Computed values

r2SCAN+rVV10 run on model SiOCH (amorphous SiO2, methylated, Si-CH3: 2.8/nm², OH: 1.4/nm²) after the step MoOCl4 + O-H* → O-MoOCl3* + HCl, H2 adsorbed, 1.45 nm² cell (remark: not checked against measurements; one patch of a glass that a learned potential made; the reference surface relaxed to a lower form; the slab may have a lower form) finished: molecular adsorption energy (negative if bound) = -0.07 eV